First-principles data

[HSE06 (relaxed in HSE06)] interstitial oxygen in low-density amorphous InGaZnO4 (5.53 g/cm³), site-averaged (remark: a learned potential made the glass; not checked against measurements, and a related check on crystals missed; the RPA puts such levels lower in energy): (0/-2) charge transition level below the CBM = 1.13 eV